Formula	Space group	Case	Theory	Local moment on the Sb atom (charge 0, in its PAW sphere) [μB]
zinc-blende ZnS	F-43m	Sb on Zn's site	r²SCAN	0.30